| compound | symmetry | system | theory | remark | result |
|---|---|---|---|---|---|
| PSiW2 | #99 | - | DFT (PBEsol) | - | lowest ω_opt(Γ) (< 0 if imaginary) 156.2 cm⁻¹ |
| CoSc4 | #87 | biaxial ε_∥ = -0.5%, (100) plane | DFT (r2SCAN) | - | calculated E_gap 0.0 eV |
| CaGeHfO5 | #15 | - | DFT (PBEsol) | without LO-TO splitting | highest-frequency Γ mode without LO–TO splitting 849 cm⁻¹ |
| GePd6Si2 | #174 | - | DFT (r2SCAN) | - | N(E) within ~0.2 eV of E_F 0.204 states/eV per atom |
| Cu8Ir | #139 | uniaxial [110] strain of -0.75% | DFT (PBEsol) | - | calculated E_gap 0.0 eV |
| Rh4RuTi5 | #123 | - | r2SCAN+rVV10 | - | N(E) within ~0.2 eV of E_F 1.080 states/eV per atom |
| Al2TaW | #6 | - | DFT (LDA) | - | N(E) within ~0.2 eV of E_F 0.390 states/eV per atom; average band velocity magnitude at E_F 5.379 10⁵ m/s; Drude plasma energy ħω_p averaged over directions 4.736 eV; ρ_0λ averaged over transport directions 13.46 10⁻¹⁶ Ω m² |
| Cl4La4Se3Te | #42 | - | r2SCAN+D3(BJ) | doubtful: the cell and its end members may not have kept one structure | mixing enthalpy with respect to Pmmn LaSeCl and Pmmn LaTeCl 17.85 meV atom⁻¹ |